At the DFT-LDA level, HfNI (R-3m) shows a calculated bandgap energy of 0.83 eV.
According to BLYP, AlGaNAs (No. 160) has a calculated bandgap energy of 0.00 eV.
At the HSE06@PBE level, a two-dimensional (2D) nanosheet of PbO (No. 31) (2-layer-thick film) shows a calculated bandgap energy of 2.98 eV. Experiment gives bulk PbO (phase not stated) a band gap of 2.0 eV (indirect).
According to PBE0@PBE, a thin (110)-oriented layer of Ca₂SrF₆ (roughly 10 Å in thickness, corresponding to a {111} face of the cubic parent) has a calculated bandgap energy of 9.24 eV.
At the TPSS level, TiZrSrBaO₆ (No. 6) shows a calculated bandgap energy of 2.50 eV.
According to PBE0@PBE, Al₂InAs₃ (100) (No. 119) (d_slab = 8.2 Å) has a calculated bandgap energy of 2.35 eV.
According to HSEsol, ZnNaAs (No. 129) has a calculated bandgap energy of 1.16 eV.
At the HSE03 level, rock-salt MgO (110) (d_slab = 16.5 Å) shows a calculated bandgap energy of 3.23 eV. Experimentally, bulk MgO (magnesia, Fm-3m) has a band gap of 7.8 eV.
At the HSE06@PBE level, ZrSiC₂ (10-10) (No. 186) (d_slab = 8.5 Å) shows a calculated bandgap energy of 0.77 eV.
At the DFT (PBE) level, the (010) surface of TiB (Pnma) (7.6 Å film) shows a calculated bandgap energy of 0.00 eV. Experiment gives bulk TiB (Pnma) a band gap of 0 eV (a metal, no gap).
At the AM05 level, Zn₂CdMgSe₃S (No. 8) shows a calculated bandgap energy of 1.41 eV.
At the HSE06@PBE level, ordered In₀.₅Al₀.₅N (No. 33) shows a calculated bandgap energy of 2.59 eV. When In0.5Al0.5N (alloy, wurtzite, P63mc) is measured, the optical gap is 2.56 eV (film, sputtered on sapphire, degenerate n-type 10^20-10^21 cm-3, Burstein-Moss shifted).
At the hybrid DFT (HSE06) level, the (11-20) surface of Al2AsSb (R3m) (10.6 Å film) shows a calculated bandgap energy of 1.15 eV.
At the hybrid DFT (HSE06) level, Ca₄AsSbO (100) (No. 107) (d_slab = 11.4 Å) (remark: doubtful: the step to a band edge, which was taken from another method's bands, may not hold here) shows a calculated bandgap energy of 0.00 eV.
According to DFT-LDA, ZrTi₂CN₂ (11-20) (No. 156) (d_slab = 6.2 Å) has a calculated bandgap energy of 0.00 eV.
According to DFT-LDA, the (001) surface of HfSnO4 (P21/m) (13.6 Å film) has a calculated bandgap energy of 2.12 eV.